DFT results

Within PBE0-D3(BJ), gaseous BF3(CO) is found to have a μ of 0.74 D, an E(HOMO) of -11.32 eV, a calculated HOMO–LUMO gap of 10.17 eV, an E_ZPVE of 48.9 kJ mol⁻¹, a S°(298 K) of 345 J/(mol K) and an ω of the strongest IR band (harmonic) of 1469 cm^-1.

Within CCSD(T)//ωB97X-D3(BJ), the loss of I⁻ from CHI on gas-phase electron attachment to leave neutral CH (remark: not checked against measurements; a ground state's spin is unsure; spin-contaminated) is found to have a reaction threshold energy from thermochemistry at 0 K of -0.31 eV.

the gas-phase reaction Ti(C5Me5)(OtBu)3 → Ti(C5Me5)(OH)(OtBu)2 + Me2C=CH2 was studied in ωB97M(2)//PBE0-D3(BJ) (remark: not checked against measurements), where its ΔH(298 K) of reaction equals 71.0 kJ mol⁻¹.

TiO2 in the anatase structure with Ti-site substitution of 2 Ce per 8 f.u. (single stress-free SQS cell, P-1, axes as in undistorted anatase, a ≤ b) was studied in LDA (remark: the same calculation in r2SCAN+rVV10 missed its lab check; the anatase cell is partly reconstructed), where its frequency of the soft mode polarized along a equals 244 cm^-1, its frequency of the b-polarised soft phonon equals 120 cm^-1, its c-axis soft-mode frequency equals 148 cm^-1, its soft-mode dielectric strength normalised to the sum over all polar phonons (E ∥ a) equals 0.25, its soft-mode dielectric strength normalised to the sum over all polar phonons (E ∥ b) equals 0.31 and its ratio of the soft-mode dielectric strength to the ionic permittivity along c equals 0.34.

the gas-phase reaction Zn(OiPr)2 + HF → ZnF(OiPr) + iPrOH was studied in ωB97M-V//PBE0-D3(BJ) (remark: not checked against measurements), where its ΔH(298 K) of reaction equals -31.0 kJ mol⁻¹, its ΔG (298 K, 1 bar) equals -42 kJ mol⁻¹, its ΔG (500 K, 1 bar) equals -52 kJ mol⁻¹ and its ΔG (700 K, 1 bar) equals -62 kJ mol⁻¹.

the third intermediate in the aqueous cleavage of the Si-N bond of Si(NHSiH3)2F-NHSiH3 (a cluster model of silicon nitride) by F⁻ (3 further explicit waters, etchant at 1 mol/L, associative path; at this point: adduct) was studied in ωB97M-V/SMD//B3LYP-D4, where its WBI of the Si–N bond to the leaving group equals 0.59, its IAO-derived charge of the silicon center equals 1.81 e, its charge of the departing N atom in the intrinsic atomic orbital basis equals -1.18 e and its bond order (Wiberg) of the new Si–O linkage equals 0.54.

Li on Ga's site next to N on O's site in β-Ga2O3 (C2/m) (charge 0, at a 6-fold site of Ga and a 3-fold site of O, C1 symmetry, local vibrational mode: the only one, mainly a stretch of O-N) was studied in RPBE at r2SCAN's lattice (remark: its lab check passed, but had no case like this), where its harmonic vibrational wavenumber equals 1043 cm^-1.

AbC CbA-stacked bilayer SnSe2 with antiparallel layer orientation (-4% in-plane biaxial strain, sites labeled bottom to top, uppercase for anions and lowercase for cations) was studied in optB86b-vdW (remark: not checked against measurements; sensitive to the choice of valence shells), where its total energy minus that of the AbC AcB-stacked structure equals 83.76 meV per unit cell and its perpendicular distance between facing atomic planes of neighbouring layers equals 3.758 angstrom.

Within r²SCAN, a Zn atom (bonded to 4 O; to 5 O without the defect; 3.95 Å from the defect) at an O vacancy holding two H (charge 0; as two H on metals; the missing O was bonded to 2 Ga and 1 Zn; nearest metals Zn at 1.9 Å, Ga at 1.9 Å, Ga at 2.1 Å, Ga at 3.0 Å and Ga at 3.1 Å) in amorphous 1:1:4 indium-gallium-zinc oxide (remark: not checked against measurements; a learned potential made the glass; includes a lasting rearrangement of the glass; with the core hole its sign may differ) is found to have an initial-state Zn 1s core-level binding energy shift relative to the Zn average in the defect-free film of 0.11 eV and an initial-state ΔBE(Zn 1s) vs. the same atom without the defect of 0.69 eV.

The reaction Mg(CF3COO)2* + 2 H* (on O) → Mg vacancy holding 2 H + Mg(CF3COO)2(g) at a top Mg atom (originally bonded to 5 O) on bare MgO(100) (1.41 nm² cell) was studied in HSE06-D3(BJ)//r2SCAN+rVV10 (remark: not checked against measurements; a state may be metastable), where its E_des of the etch product equals 3.82 eV.

sub-stoichiometric tetragonal HfO2 (P42/nmc) with 1.56% uncompensated vacancies on O sites (Hf32O63 periodic cell, no epitaxial constraint, relaxed lattice) was studied in LDA (remark: the same calculation in r2SCAN+rVV10 missed its lab check; functionals disagree widely), where its average low-frequency dielectric constant at constant strain equals 59.7, its smallest eigenvalue of the static εr tensor at zero strain change equals 18.2, its intermediate principal static dielectric constant (strain-clamped) equals 74.5 and its largest principal static dielectric constant at fixed strain equals 86.4.

the second transition state in the aqueous cleavage of the Si-H bond of Si(AsH2)(SiH3)(OH)-H (a cluster model of silicon with arsenic) by HF2⁻ (3 further explicit waters, etchant at 1 mol/L, associative path; at this point: Si-H breaks and H transfer) was studied in ωB97M-V/SMD//B3LYP-D4, where its WBI of the Si–H bond to the leaving group equals 0.38, its IAO-derived charge of the silicon center equals 1.08 e and its charge of the departing H atom in the intrinsic atomic orbital basis equals -0.32 e.